r2SCAN meta-GGA gives substitutional molybdenum on the hafnium site in Hf2ZrTiN4 in No. 166 (on 1 of 8 sublattice sites) (remark: doubtful) a substitutional energy of 3.07 eV.
EAM (force field) gives CoNi2Cu5 in No. 160 a second-order elastic constant C44 of 52.19 GPa, a Poisson's ratio (Hill) of 0.305, a polycrystalline P-wave velocity of 4.987 km/s, an isotropic aggregate VS of 2.642 km/s and a Debye characteristic temperature from elastic data of 389.5 K.
MACE-MPA-0 (machine-learned potential) predicts that a neutral Pd-on-Au antisite (site 3 of 7) in PdAu14In in Amm2 (32-atom cell, from the pure elements) has an E_form of -0.27 eV.
mBEEF gives IrCoGe2Si2 in C2/m an electronic density of states near the Fermi level (within about 0.4 eV) of 0.362 states/eV per atom.